With DFT (r2SCAN), we obtain for SnAu2BaGe [P4/nmm] a width of the hyperbolic region of 0.00 eV and an average interband dielectric loss factor ε″ over the 800–2500 nm band of 31.
With DFT (r2SCAN), we obtain for Zn3Pd12Mo [P4/mmm] an interband part of Im ε(ω) at a photon energy of 0.5 eV of 110, an interband part of Im ε(ω) at a photon energy of 0.75 eV of 90, an interband part of Im ε(ω) at a photon energy of 1 eV of 53, an interband part of Im ε(ω) at a photon energy of 1.25 eV of 41, an interband part of Im ε(ω) at a photon energy of 1.5 eV of 44 and an interband part of Im ε(ω) at a photon energy of 2 eV of 20.
Calculations on YCsSeS [P63mc] with r²SCAN+rVV10 shifted to the HSE06 gap yield a direct absorption onset at α = 1 μm⁻¹ of 3.54 eV, a computed E_onset − E_g of 0.73 eV, a direct absorption onset at α = 10 μm⁻¹ of 3.71 eV, an absorption coefficient at 589 nm from direct transitions of 0.00 per μm and an ideal solar conversion efficiency of a 0.5 micron thick PV cell without phonon-assisted absorption of 0.8 %.
With DFT (r2SCAN), we obtain for Au2Cu3La2 [C2/m] an interband part of Im ε(ω) at a photon energy of 3 eV of 9.7 and an interband part of Im ε(ω) at a photon energy of 5 eV of 5.2.
With hybrid DFT (HSE06), we obtain for C12H12CdCl2N2 [C2/c] a computed direct band gap of 3.69 eV and a computed SOC-corrected band gap of 3.69 eV.
With DFT (r2SCAN), we obtain for PtPbTeO6 [P-31c] a Pugh's ratio B/G of 2.42, a longitudinal wave speed c_L of 4.63 km s⁻¹, a sound velocity v_T (shear mode) of 2.39 km s⁻¹, a Debye-averaged speed of sound of 2.68 km s⁻¹, a θ_Debye of 327 K and a κ_L,min of 0.88 W/(m K).
Calculations on FeMgYLa2 [P4/mmm] with DFT (r2SCAN) yield an iron 3d occupation number per atom of 7.0 and a mean energy of the filled iron 3d states measured from the Fermi level of -1.53 eV.
Calculations on SnSr4N4 [P-1] with DFT (r2SCAN) yield an enthalpy of formation of -0.69 eV atom⁻¹.
With r²SCAN+rVV10, we obtain for CrMnSe4 [P2/m] a J_s of 0.50 T and a spin polarization of the density of states at the Fermi level of 47 %.
With DFT (r2SCAN), we obtain for Y3HfCo8 [R3m] an Y-4d N(E_F) per eV per Y atom of 0.37, a Hf-5d N(E_F) per eV per Hf atom of 0.61 and a Co-3d N(E_F) per eV per Co atom of 0.68.
With DFT (r2SCAN), we obtain for ZnHf [Pm-3m] a DOS at E_F of 0.23 per eV per atom.
With r²SCAN+U, we obtain for NaMoO8P2 [P212121] a molybdenum 4d occupation number per atom of 3.5, a band center ε_4d − E_VBM of occupied Mo states of -4.37 eV, a phosphorus 3p occupation number per atom of 1.1, a band center ε_3p − E_VBM of occupied P states of -6.11 eV, an oxygen 2p occupation number per atom of 5.0 and a band center ε_2p − E_VBM of occupied O states of -3.70 eV.
With DFT (r2SCAN), we obtain for YPd5P [P4/mmm] an yttrium 4d occupation number per atom of 2.0, a mean energy of the filled yttrium 4d states measured from the Fermi level of -3.26 eV, a palladium 4d occupation number per atom of 9.2, a mean energy of the filled palladium 4d states measured from the Fermi level of -3.43 eV, a phosphorus 3p occupation number per atom of 3.5 and a mean energy of the filled phosphorus 3p states measured from the Fermi level of -5.35 eV.
Calculations on Rh2CaB2N [I4/mmm] with DFT (r2SCAN) yield a magnitude of e²qQ/h at the N site of 0.043 MHz and a highest-frequency N NQR line of 0.032 MHz.
Calculations on TaCr3Na3S8 [C2/m] with DFT (r2SCAN) yield a J_s of 0.041 T and a spin polarization of the density of states at the Fermi level of 99 %.
Calculations on monoclinic arsenic telluride with GW (G₀W₀@r²SCAN) yield a computed direct band gap of 0.84 eV, a quasiparticle weight at the valence band maximum of 0.75, a Z factor at the conduction band edge of 0.76, a computed SOC-corrected band gap of 0.62 eV and a computed lowest direct energy gap with spin–orbit effects of 0.69 eV. Experiment gives it a band gap of 1.0 eV (298 K).